GGA-PBEsol predicts that CoFe3IrPd (P3m1) has a mass per unit volume of 11.68 g/cc, a mean nearest-neighbor separation of 2.429 Å, a length of lattice vector a of 4.118 Å, a c of 5.083 Å and an avg. NN distance at the Ir site (11 neighbors) of 2.607 Å.

rev-vdW-DF2 gives F5Pb2Rb (I4/mmm) a mass per unit volume of 6.625 g/cc, a mean nearest-neighbor separation of 2.426 Å, a length of lattice vector a of 4.686 Å and an avg. NN distance at the Rb site (12 neighbors) of 3.082 Å.

GGA-PBEsol predicts that CsLuO2 (R-3m) has a mass per unit volume of 8.195 g/cc, a mean nearest-neighbor separation of 2.455 Å, a length of lattice vector a of 3.435 Å, a c of 20.22 Å and an avg. NN distance at the Lu site (6 neighbors) of 2.270 Å. Experimentally, CsLuO2 (phase not stated) has a density of 7.8 g/cm³.

r²SCAN predicts that Lu2O (P-3m1) has a mass per unit volume of 10.93 g/cc, a mean nearest-neighbor separation of 2.392 Å, a length of lattice vector a of 3.407 Å, a c of 5.532 Å and an avg. NN distance at the Lu site (3 neighbors) of 2.392 Å.

GGA-PBEsol gives Mn3O7P (R3m) a mass per unit volume of 4.048 g/cc, a mean nearest-neighbor separation of 1.709 Å, a length of lattice vector a of 7.995 Å, a c of 6.842 Å and an avg. NN distance at the Mn site (5 neighbors) of 1.955 Å.

r²SCAN predicts that Ba4I2PtTe (P2/m) has a mass per unit volume of 5.451 g/cc, a mean nearest-neighbor separation of 3.291 Å, a length of lattice vector a of 8.574 Å, a length of lattice vector b of 4.750 Å, a c of 8.797 Å and a ∠(a, c) of the conventional cell of 106.8 degrees.

r²SCAN predicts that LaRu12 (I4/mmm) has a mass per unit volume of 11.31 g/cc, a mean nearest-neighbor separation of 2.580 Å, a length of lattice vector a of 8.884 Å, a c of 5.028 Å and a mean radius of the first coordination shell around the ruthenium site of 2.712 Å.

HSE predicts that HgMgSe3TeZn2 (P1) has a mass per unit volume of 5.571 g/cc and a mean nearest-neighbor separation of 2.535 Å.

r²SCAN gives O4WY (I41/a) a mass per unit volume of 7.469 g/cc, a mean nearest-neighbor separation of 1.936 Å, a length of lattice vector a of 5.226 Å, a c of 10.97 Å and an avg. NN distance at the Y site (8 neighbors) of 2.361 Å.

r²SCAN predicts that TaCo4Ti5 (P4/mmm) (remark: doubtful: the cells may be in different spin or electronic states, so their differences needn't come from the stated change) has a mass per unit volume of 7.896 g/cc, a mean nearest-neighbor separation of 2.587 Å, a c of 15.48 Å and an avg. NN distance at the Ta site (14 neighbors) of 2.978 Å.

r²SCAN gives vacancy-ordered double perovskite rubidium hexachlorostannate a mass per unit volume of 3.186 g/cc, a mean nearest-neighbor separation of 2.702 Å, a length of lattice vector a of 10.16 Å and an avg. NN distance at the Rb site (12 neighbors) of 3.592 Å. In the lab, it shows a = 10.12 Å (K2PtCl6 type (J11)).

r²SCAN predicts that CoPTa (Pnma) has a mass per unit volume of 12.01 g/cc, a mean nearest-neighbor separation of 2.338 Å, a length of lattice vector a of 6.082 Å, a length of lattice vector b of 3.568 Å, a c of 6.903 Å and an avg. NN distance at the Co site (12 neighbors) of 2.593 Å.